DFT results

crystal	space group	system	method	remark	result
TiGeO4	Cmmm	-	DFT (r2SCAN)	-	m_h* (harmonic average over directions) 1.666 m₀
Cs2SiCl5F	I4mm	-	r2SCAN+rVV10	doubtful	m_h* (harmonic average over directions) 2.075 m₀
K8Ag2Au2BiSb3	Cm	-	DFT-PBE	-	m_h* (harmonic average over directions) 1.215 m₀; mixing energy relative to K4AgAuSb2 and K4AgAuBi2 in the C2/m structure 0.638 meV/atom
TiSnSi2O8	P3m1	-	DFT (r2SCAN)	doubtful	m_h* (harmonic average over directions) 1.712 m₀
SnGeF4	P21	sheet, 2 layers	r2SCAN+rVV10+SOC	doubtful	m_h* (harmonic average over directions) 3.764 m₀
ordered Mg0.5Zn0.5Se	P3m1	-	DFT-PBEsol	-	m_h* (harmonic average over directions) 0.336 m₀; VRH shear modulus G 19.23 GPa; E_VRH 51.72 GPa; elastic stiffness coefficient c11 82.72 GPa; elastic stiffness coefficient c12 43.71 GPa
InGaAl2O6	Cm	-	vdW-DF-C09	-	m_h* (harmonic average over directions) 2.323 m₀
InGaZnO4	Cm	-	DFT (LDA)	doubtful	m_h* (harmonic average over directions) 1.066 m₀